Computed values

formula; symmetry; system; functional; result
Ga2Al3Sb4As; R3m; (11-20) surface, 4.3 Å film; PET-MAD-S 1.6 (machine-learned potential); surface energy 0.52 J/m2
TaNbC; P3m1; (11-20) surface, 4.7 Å film; GGA-PBE; density of states within about 0.2 eV of the Fermi level 0.845 states/eV per atom
In2GaP2As; Imm2; (010) surface, 6.1 Å film; LDA; electron affinity 4.76 eV
WIrO5; Amm2, #38; (010) slab, 7.8 Å film; PET-OMat-S (machine-learned potential); surface energy 0.60 J/m2